Computed values

| formula | symmetry | system | functional | remark | result |
|---|---|---|---|---|---|
| BaPbO2 | P21/c | neutral Pb vacancy | r²SCAN | - | change in total supercell magnetisation on introducing a vacancy 0.00 μB |
| Ca<sub>2</sub>Ni<sub>7</sub> | R-3m | - | r²SCAN | the magnetic order is undecided | maximum on-site magnetic moment 0.61 μB; net magnetization 0.28 T; abs(P(E<sub>F</sub>)) 56 %; energy of the lowest non-ferromagnetic order relative to the ferromagnetic state 4 meV per magnetic atom |
| Ni<sub>2</sub>RhO<sub>6</sub> | P4<sub>2</sub>/mnm | - | r²SCAN | - | shear modulus μ 92 GPa; Young modulus 244 GPa |
| Ge<sub>3</sub>Te<sub>4</sub> | R-3m | - | r²SCAN+rVV10 | - | shear modulus μ 7 GPa; Young modulus 19 GPa |